First-principles data

tetragonal Ti4PtZn [P4/mmm] | SevenNet-l3i5 (machine-learned potential) | softest optical mode frequency at q = 0 (negative if unstable): 91.07 cm⁻¹
Rh2Ga2Ge [P-3m1], Pb substituting for Ga, 1 in 12 | DFT (PBEsol) | substitution energy: 1.00 eV
tetragonal Ta2NbO6 [P4_2/mnm], neutral vacant niobium site, 36 atoms per supercell, pure elements as reference | WC (remark: doubtful: it includes the strain energy of another functional's geometry) | formation energy E_f: 1.15 eV
orthorhombic Cu2HgSiSe4 [Pmn2_1], iron atom occupying a mercury lattice site, 1 out of 4 | DFT (r2SCAN) | lattice parameter along the a axis: 7.973 Å | lattice constant b: 6.787 Å | length of lattice vector c: 6.555 Å | ⟨dNN⟩ (dopant site, 4-fold coordination): 2.488 Å | relative change in volume per atom: -1.595 %
Sr3MgIn2, (110) film, thickness ~9 Å, Al replacing the outermost In atoms | DFT (r2SCAN) | work function: 3.08 eV
tetragonal YSi3 [I4/mmm], nickel atom occupying a silicon lattice site (site 2 of 2), 1 out of 24 | AM05 | mean density of states in a window of roughly ±0.4 eV centred on EF: 0.362 states/eV per atom
monoclinic Pb8Se3S5 [P2/m] | vdW-DF3-opt1 (remark: doubtful: it includes the strain energy of another functional's geometry) | formation enthalpy: -0.62 eV per atom
Bi2InO4F [C2/m] | r2SCAN+D3(BJ) | calculated band-gap energy: 2.73 eV